According to PBE+D3(BJ), rhombohedral In₃GaSe₂S₂ (space group R3m) (biaxially strained by -1.5% in the (0001) plane, cell otherwise fixed) has an average nearest-neighbor distance of 2.538 Å, a shortest bond length from In to its first coordination sphere of 2.522 Å and a maximum first-shell bond length around indium of 2.781 Å.
At the PBE+D3(BJ) level, trigonal NbBiI (niobium bismuth iodide) (space group P3m1) shows an electronic density of states near the Fermi level (within about 0.2 eV) of 1.106 states/eV per atom and a mean Fermi velocity ⟨v_F⟩ of 2.615 10⁵ m/s.